First-principles data

Task: estimate the r2SCAN result for NiAs-type SnPt in P63/mmc.
Answer: resistivity from phonons at 300 K (in the basal plane) 6.165 μΩ cm, resistivity from phonons at 300 K (along c) 14.02 μΩ cm, electron-phonon coupling constant λ 0.367 and electrons' mean free path at 300 K 14.46 nm

Q: What does PET-OMAD-S (machine-learned potential) give for Ca5S4Se in I4/mmm?
A: The volume is 22.9 Å³/atom.

Q: What does r2SCAN give for Ge3Si7 in R3m (biaxial ε∥ = -0.75%, (0001) plane)?
A: The lowest optical phonon at the zone centre (negative if imaginary) is 65.80 cm⁻¹.

Task: estimate the vdW-DF-C09 result for L12 Ni3Si.
Answer: calculated band gap 0.00 eV
Measurements on Ni3Si (Pm-3m) find a band gap of 0 eV (metallic, no gap).

Q: What does GFN1-xTB (tight binding) give for rhombohedral graphite (C) in R-3m (biaxial ε∥ = -1.2%, (0001) plane)?
A: The energy relative to the unstrained cell is 11.97 meV/atom and the mean in-plane stress, positive in tension is -19.23 GPa.

Q: What does PBEsol+DMFT give for scandium cobalt carbide (ScCo3C) in Pm-3m?
A: The largest lasting moment of a d shell in the paramagnet is 0.207 μB, the largest instantaneous moment of a d shell is 1.426 μB and the mass enhancement of the quasiparticles is 1.523.

Task: estimate the HSE06 result for SiSe2 in I-42d (at 3 GPa).
Answer: calculated band gap 2.99 eV
When SiSe2 (phase not stated) at ambient pressure is measured, the band gap is 2.4 eV.

Task: estimate the r2SCAN result for GaAlNAs in P-4m2.
Answer: energy of formation -0.46 eV/atom

Q: What does r2SCAN give for hafnium zirconium oxide (HfZrO4) in Pc?
A: The mean electronic relative permittivity is 4.871 and the long-wavelength refractive index (mean over directions) is 2.207.

Q: What does PBEsol give for potassium yttrium niobium oxide (K3YNb2O8) in P-3m1?
A: The mean electron mass is 0.99 m_e.

Q: What does PBEsol give for Cs3RbAu2P2 in Pm (+1.5% biaxial strain in the (001) plane)?
A: The volume is 33.0 Å³/atom.

Q: What does PBEsol give for GaB2Sb3 in P3m1?
A: The elastic constant C33 is 176.0 GPa, the elastic constant C44 is 38.94 GPa, the Poisson's ratio (Hill average) is 0.259, the Vickers hardness (empirical estimate) is 6.766 GPa, the longitudinal speed of sound in a polycrystal is 4.796 km/s and the transverse speed of sound in a polycrystal is 2.735 km/s.